orthorhombic Ti7RhAl4C4 (Aem2), dopants on mutually distant sites / DFT-LDA / density of states N(E) averaged over approximately EF ± 0.4 eV: 0.580 states/eV per atom